Simulation summary

harmonic phonons (r2SCAN+U, with PBEsol's Born charges) run on CuGd3O6 [No. 2], element: Cu finished: 1D u_rms(Cu) at 0 K (r2SCAN+U) = 0.0363 Å, 1D u_rms(Cu) at 298 K (r2SCAN+U) = 0.065 Å